Calculations on the band of the skeletal bend at C bonded to O and Ru (mixed with the skeletal bend at Ru bonded to two C and three O; the higher in wavenumber of 2 such; 2 modes per cell) at the reacting site after the step O-Ru(C5H5)(CO)2* + H2O → O-Ru(OH)(CO)2* + CpH (earlier: RuCpEt(CO)2 binds at O-H and loses Et as C2H6) on hydroxylated α-cristobalite SiO2(101) (single silanols, 4.9 OH/nm²) (in-plane cell area of 1.6 nm²) with r2SCAN+rVV10 (remark: the product may have lower forms) yield a contribution of the assigned motion to the band of 35 %.
Calculations on the reaction RhCl(CO)2* → Rh(CO)2* + Cl* on Si-terminated MnP-type RhSi(011) (axes b < a < c) precovered with 3.8 N(CH3)2 per nm² (in-plane cell area 1.58 nm²) with r2SCAN+rVV10//rev-vdW-DF2 (remark: the same calculation in rev-vdW-DF2 missed its lab check on clean surfaces' barriers; the saddle has no imaginary mode on a rigid slab) yield a forward activation barrier from the adsorbed reactant of 0.33 eV, a transition-state energy referenced to the vapour-phase reactant of -3.40 eV and a transition-state destabilization relative to the clean surface, both energies referenced to the gas (positive = less stable) of 0.21 eV.
Calculations on Br trapped at a vacancy of Al in Al3Sc (Pm-3m) (Br next to 4 Sc and 8 Al) with DFT-r2SCAN yield a lowest of the three local vibrational mode energies of Br (host atoms fixed) of 7 meV, a ħω_2 of Br in the frozen host (ω1 ≤ ω2 ≤ ω3) of 12 meV and an energy of the highest of the three local vibrational modes of Br in a frozen host lattice of 12 meV.
Calculations on gaseous Si(iPr)3 (name: triisopropylsilicon) with binary-encounter-Bethe (BEB) theory on G0W0 levels//ωB97X-D3(BJ) (remark: this method missed its lab check) yield a maximum total ionisation cross section by electron impact of 31.3 Å².